a-SiO2 in the dried state (surface concentration of free OH: 1.4/nm²) with Si sites that are strained and exposed, reaction [C6H6N]* + Ru(tmm)(CO)3 → [C6H6N]Ru(tmm)(CO)2* + CO (Ru(tmm)(CO)3 = tricarbonyl(trimethylenemethane)ruthenium) at a full inhibitor layer of aniline (bound by aniline → C6H6N* + H*; 1.4 per nm²), supercell area 1.45 nm², p_gas = 10 Pa by transition-state theory on ωB97M-V//r²SCAN+rVV10 (remark: not checked against measurements; an unconfirmed saddle; one patch of a glass that a learned potential made; the slab has a lower form; with estimated vibrations) => log10 of the site-normalized net reaction rate in s⁻¹ at 150 °C, with competing channels neglected -13.6, log10 of the site-normalized net reaction rate in s⁻¹ at 250 °C, with competing channels neglected -11.2, log10 of the site-normalized net reaction rate in s⁻¹ at 350 °C, with competing channels neglected -9.6